Calculated properties

| Formula | Symmetry | Case | Theory | Result |
|---|---|---|---|---|
| BaAgBiS3 | P21/m, monoclinic | - | hybrid DFT (HSE06) | mean S–neighbor distance (5 nearest neighbors) 2.923 Å |
| ordered Sn2CdSe0.5Te2.5 | P3m1, trigonal | on the lattice of Sn4Ge2SeTe5 | DFT (LDA) | DOS within ~0.4 eV of E_F 0.226 states/eV per atom |